Calculated properties

CaGaPdZn(11-20) surface (R3m), 6.5 Å thick layer by DFT (r2SCAN) => calculated band gap 0.00 eV
O2Sr(100) surface (Immm), 18.9 Å thick layer by PBEsol+D3(BJ) => electron affinity χ 1.47 eV
As2HgK2Na2 (R-3m) by DFT (PBEsol) => hole effective mass (harmonic mean over directions) 1.084 m_0, G_Hill 5.72 GPa, polycrystalline Young's modulus (Hill) 15.53 GPa, elastic stiffness c11 30.50 GPa, elastic stiffness c12 9.45 GPa
F6MgNaRb2 (Fm-3m), lithium at the magnesium position, substitution level 1/4 by SCAN (remark: doubtful: it includes the strain energy of another functional's geometry) => substitution energy E_sub 6.41 eV
CNaNpO5 (Pmn21) by DFT (r2SCAN) => largest single-site spin moment (m_max) 1.556 μ_B
Ag3Hg2In3Se2Te6 (P1) by rMS-RPBEl => calculated band gap 0.00 eV
AlCoNiTa (F-43m) by DFT-LDA => average DOS within approximately ±0.2 eV of the Fermi level 0.991 states/eV per atom, mean carrier speed at the Fermi energy 2.211 10⁵ m/s
In5SnSe6 (Cm), far pair by DFT (PBEsol) (remark: doubtful: the average over energy may be far from the value at the Fermi level itself, and can even change the other way) => average DOS within approximately ±0.4 eV of the Fermi level 0.192 states/eV per atom
L12 Ni3Pt, iron at the nickel position, substitution level 1/24 by DFT (r2SCAN) => substitution energy E_sub -0.55 eV
NiPt2(001) surface (I41/amd), 11.4 Å thick layer by PBEsol+DMFT => max. long-lived d moment (PM state) 0.612 μ_B, largest unscreened (instantaneous) d-shell local moment 1.078 μ_B, ratio of the quasiparticle effective mass to the band mass 1.597
CdGeP2 chalcopyrite, vanadium at the cadmium position, 10% V doping by DFT (r2SCAN) => unit-cell parameter a 5.750 Å, cell parameter along the c axis 10.78 Å, mean dopant-site bond length (CN = 4) 2.425 Å, change in average atomic volume -0.770 %
8H-CSi, palladium at the silicon position (site 1 of 4), 12.5% Pd doping by B3PW91 (remark: doubtful) => total spin magnetic moment of the cell 0.400 μ_B, largest single-site spin moment (m_max) 0.114 μ_B
Au2BrCs3(110) surface (P4/mmm), 11.9 Å thick layer by PET-OMat-S (machine-learned potential) => surface energy σ 0.12 J m⁻²
MnCo2CuN (P2/m), Cr substituting for Cu, 1 in 6 by DFT (PBEsol) (remark: doubtful) => average DOS within approximately ±0.4 eV of the Fermi level 0.942 states/eV per atom, DOS spin polarization near E_F -22.33 %, total spin magnetic moment of the cell 19.53 μ_B, largest single-site spin moment (m_max) 2.273 μ_B
AlC2CrTi4 (P-6m2) by MACE-MPA-0 (machine-learned potential) => bulk modulus B_0 141 GPa
MgPt3 (Cmmm), neutral magnesium on the platinum site (next to 2 Mg and 10 Pt), 32-atom supercell by hybrid DFT (HSE06) => average DOS within approximately ±0.4 eV of the Fermi level 0.476 states/eV per atom
Ir2Ni (Pnma) by HISS => average DOS within approximately ±0.4 eV of the Fermi level 0.800 states/eV per atom
FrAgGeF6 (P312), neutral F interstitial, 27-atom cell by TASK => total spin magnetic moment of the cell 0.995 μ_B, largest single-site spin moment (m_max) 0.333 μ_B
In2Te5(II) (C2/c) by rVV10 => calculated min. direct gap 0.712 eV
Cr2MoN4V(11-20) surface (P-6m2), 5.5 Å thick layer by DFT (PBEsol) => average DOS within approximately ±0.2 eV of the Fermi level 0.729 states/eV per atom
Ag2BaSe2SiTe2(100) surface (C2), 11.0 Å thick layer by DFT (PBEsol) (remark: doubtful: the cells may differ in a second way, such as a distortion that only some of them made, so their differences needn't come from the stated change) => ionization potential 4.89 eV
Au5Zn2Al2 (C2/m), (001) surface, 5.2 Å film by DFT (PBEsol) => surface energy σ 0.74 J m⁻²
Heusler MnCo2Si (Fm-3m), Nb substituting for Si, 1 in 8 by DFT (PBEsol) => substitution energy E_sub 2.19 eV
FeSi-type RuSi, cadmium at the silicon position, substitution level 1/16 by DFT (r2SCAN) => unit-cell parameter a 4.738 Å, mean dopant-site bond length (CN = 13) 2.780 Å, change in average atomic volume 1.901 %
La2PtSi2(010) surface (C2/m), 8.6 Å thick layer by DFT (PBEsol) => average DOS within approximately ±0.2 eV of the Fermi level 0.743 states/eV per atom
La2MgN2(100) surface (I4/mmm), 9.3 Å thick layer by MS0 => E_vac − E_F 2.47 eV
IrSi2Y2(100) surface (P4/mbm), 6.4 Å thick layer by HISS+SOC => calculated band gap 0.00 eV
MoNiAs (P-62m), (10-10) surface, 5.2 Å film by DFT (PBEsol) => E_vac − E_F 4.33 eV
H16Mg7Ti (Fm-3m), neutral magnesium-site vacancy (site 2 of 2), 24-atom supercell by BLYP => average DOS within approximately ±0.4 eV of the Fermi level 0.163 states/eV per atom, total spin magnetic moment of the cell 0.699 μ_B, largest single-site spin moment (m_max) 0.541 μ_B
Ga2YZn2 (I4/mmm) by DFT (r2SCAN) (remark: doubtful: differences from other cells or methods may come from unequal k-meshes, smearings or other settings) => average DOS within approximately ±0.4 eV of the Fermi level 0.235 states/eV per atom
Al7As8Ga (Pmm2) by TASK => calculated band gap 2.44 eV
SSi2TeZr2 (P4mm) by PET-OMat-S (machine-learned potential) => bulk modulus B_0 74 GPa